compound, symmetry, case, functional, remark, substitution energy E_sub [eV]
Ti6CSb2, P-62m, "B substituting for C, 1 in 6", r2SCAN, -, -0.7
tetragonal NbTi2Si2, No. 127, "substitutional zirconium on the titanium site, 1 out of 12", PBEsol, -, 0.0
orthorhombic AlAuTa2, No. 71, "substitutional platinum on the gold site, 1 out of 9", SevenNet-l3i5 (machine-learned potential), doubtful: it relaxed to a cell whose proportions differ from the given one's by over 8%, -0.8
TiO2-II, No. 60, "substitutional phosphorus on the titanium site, 1 out of 16", PET-OMat-S (machine-learned potential), -, 4.3